## Ta2TeSe3 (space group R3m)
optB86b-vdW results
energy of formation: -0.68 eV/atom

## BaPt(CN)4 (space group C2/m)
r²SCAN+rVV10 results
volume: 23.5 Å³/atom

## Na2PbI4 (space group I4/mmm)
DD-r²SCANH with spin-orbit coupling results
excess of the least direct gap over the band gap by DD-r2SCANH: 0.00 eV

## monoclinic fergusonite LuNbO4
the Bethe-Salpeter equation (on r²SCAN's bands) results
binding energy of the lowest singlet exciton by the Bethe-Salpeter equation: 1.015 eV
height of the first bright exciton above the lowest singlet: 479 meV
separation of the lowest singlet from the first that isn't dark: 79 meV
total oscillator strength of the first bright exciton: 0.29 per nm³
best-polarised oscillator strength of the first bright exciton: 0.9 per nm³
height of the lowest singlet exciton above the lowest triplet: 141.1 meV

## Ba2SrCoO4 (space group C2/c)
r²SCAN+U results
remark: the magnetic order is undecided
largest atomic moment: 2.30 μB
magnetisation: 0.25 T
lead of parallel spins over the best other order: 0.0 meV per magnetic atom

## Ta3C2N (space group P6_3/mmc)
GGA-PBE results
density: 14.46 g/cm³
energy above competing phases: 17 meV/atom
cohesive energy: 8.34 eV/atom
states at Fermi level: 0.19 per eV per atom

## Co2TeO6 (space group P4_2/mnm)
r²SCAN+rVV10 results
theoretical band gap: 0.76 eV

## MgMn2FeO4 (space group Pc)
r²SCAN+U results
net moment: 0.00 μB/atom

## Ge4P3H7 (space group R3)
r²SCAN results
energy of formation: 0.06 eV/atom

## Cs2AgSbBr6 double perovskite (space group Fm-3m)
r²SCAN+rVV10 results
energy of formation: -1.24 eV/atom

## Cs4AuCl3 (space group Pm-3m)
r²SCAN results
energy of formation: -1.75 eV/atom

## Ca3AsCl3 (space group Pm-3m)
DD-RSH-CAM with spin-orbit coupling results
theoretical excess of the least direct gap over the band gap by DD-RSH-CAM: 0.00 eV

## Ni5Al3Si2 (space group P4/mmm)
GGA-PBE results
volume: 11.7 Å³/atom

## CsTlSe (space group C2/m)
r²SCAN+rVV10 results
energy of formation: -0.94 eV/atom

## Ba2CuTcO5 (space group Pmmm)
r²SCAN results
energy of formation: -2.13 eV/atom

## BaMg2Ge2 (space group I4/mmm)
HSE results
theoretical band gap: 0.00 eV

## CrWSi4N8 (space group P-6m2)
r²SCAN+rVV10 results
bulk modulus: 133 GPa

## Ca2ZnP2 (space group Cmc21)
LAK results
density: 3.08 g/cm³
energy above competing phases: -52 meV/atom

## LiMg2InTe4 (space group Pmn2_1)
r²SCAN+rVV10 results
volume: 33.1 Å³/atom

## Cs3NiO2 (space group Pnnm)
r²SCAN+rVV10 results
remark: the magnetic order is undecided
net moment: 0.00 μB/atom

## InAlSi2O6 (space group Fmm2)
r²SCAN results
volume: 17.4 Å³/atom

## Tl2Mn3Se6 (space group C2/m)
r²SCAN results
energy of formation: -0.67 eV/atom

## MnNiPt (space group Pnma)
GGA-PBE results
energy of formation: -0.28 eV/atom

## SrAg2SiS4 (space group I222)
an optimally tuned hybrid (PBE-based, with a spin-orbit correction) results
theoretical excess of the least direct gap over the band gap, by the optimally tuned hybrid: 0.43 eV